Simulation summary

Crystal; Symmetry; Method; Bare intraband plasma frequency ħω_p [eV]; Lowest unscreened intraband plasma energy over electric-field directions [eV]; Lowest-energy plasmon [eV]; LSPR quality factor −ε′/ε″ (λ = 633 nm); Fraction of incident sunlight absorbed by an opaque specimen [%]; Visible light transmittance of a 10 nm film [%]
tetragonal Y2IrPtC; P4/mmm; DFT (r2SCAN); 5.50; 4.35; 8.16; 0.03; 45; 34